First-principles data

pristine RuAl (110) facet, surface Ru atom (bonded to H, 6 Al and 4 Ru; level with the adsorbate-free surface's top heavy atom; one of 2 alike) beside reacted HF (split into F (on Al and Ru) and H (on Ru)), adsorbate coverage of 1.00 per nm² by RPBE ΔSCF on r²SCAN+rVV10 geometries (remark: its lab check passed, but had no case like this; other products may be lower) → Ru 3d5/2 core-level shift with respect to the substrate line -0.05 eV